First-principles data

1. MoNbTa4 (No. 12): DFT (r2SCAN) volume 18 Å³ per atom
2. AlZn2PdY4 (No. 166): DFT (r2SCAN) volume 23 Å³ per atom